First-principles data

* Hf3InZn2 in P4/mmm, No. 123: r2SCAN-L volume 19 Å^3/atom
* AuKO2 in Cmcm, No. 63, (001)-plane biaxial strain: +1.5%, cell clamped out of plane: DFT-r2SCAN (remark: without LO-TO splitting) top zone-centre optical mode 601 cm^-1